Crystal	Space group	Functional	Remark	E_f [eV/atom]
MoSn2Se3Te3	P3m1	rev-vdW-DF2	-	-0.2
ScAl6BAs8	P3m1	r2SCAN meta-GGA	-	-0.5
Sn4CSi3	Amm2	TPSS	doubtful: it includes the strain energy of another functional's geometry	0.4
TaHf2Se6	C2/m	DFT (PBEsol)	doubtful: it includes the strain energy of another functional's geometry	-1.1
CrIn12	Im-3	SevenNet-l3i5 (machine-learned potential)	not the ground state	0.1
WNb2Cr2N5	Imm2	r2SCAN meta-GGA	doubtful: it includes the strain energy of another functional's geometry	-0.8
Cu2MoI6	R-3	rev-vdW-DF2	-	-0.4
Mo2Ta2S3Te5	P3m1	rVV10	-	-0.5
RuFeCu4	Pmmm	SevenNet-0 (machine-learned potential)	-	0.2
Ti3Bi2Sb	Cmcm	r2SCAN meta-GGA	-	-0.3
C26H26Br2N2Se3	P-1	OFR2	doubtful: it includes the strain energy of another functional's geometry	0.0
MgPb3TeSe3	Pm	PET-OMAD-S (machine-learned potential)	-	-0.6
GeSiO4	Cmmm	r2SCAN meta-GGA	-	-2.3
Cd2Hg2Se3S	Pm	r2SCAN+rVV10	doubtful: it includes the strain energy of another functional's geometry	-0.5
ScAuAg	P4/mmm	r2SCAN meta-GGA	-	-0.6
H4SnNI3	R3	HSE06 hybrid DFT	-	-0.5